Computed values

Calculations on boron trapped by the silicon vacancy in cubic CoSi (P2_13) (B with 7 Co and 6 Si neighbors) with r²SCAN yield a net Bader charge of boron of -0.17 e and a B Bader volume of 8.5 Å^3.
Calculations on the vacancy–H complex (V_N–H_i) in cubic BN (F-43m) (defect charge of +2) with r²SCAN (remark: the H fills the vacancy) yield a Bader partial charge q on one boron atom lying 1.6 Å from the defect center of 2.10 e, a B Bader charge averaged over 3 atoms located 1.9 Å from the center of the defect of 2.15 e, a N Bader charge averaged over 3 atoms located 2.4 Å from the center of the defect of -2.19 e, a N Bader charge averaged over 5 atoms located 2.5 Å from the center of the defect of -2.20 e and a N Bader charge averaged over 3 atoms located 2.6 Å from the center of the defect of -2.19 e.